DFT results

When tetragonal FeMn₄ (I4/m) (at 12 GPa) is calculated with HSE06, the magnetic moment is 0.00 μB per atom.